First-principles data

compound & symmetry & system & method & theoretical bandgap energy [eV] \\
\hline
GdCoGe & Pnma & - & DFT-r2SCAN & 0.00 \\
LiAl(CN$_2$)$_2$ & #12 & - & DFT-PBEsol & 3.29 \\
Pb$_2$HgCl$_6$ & #189 & start: r²SCAN & GW (G0W0 from r2SCAN) & 3.77 \\
PdCdH & #123 & - & DFT-r2SCAN & 0.00 \\